DFT results

When gaseous BiO⁻ (triplet, anion of: bismuth monoxide) is calculated with ωB97X-D3(BJ), the Bi–O distance is 1.956 Å.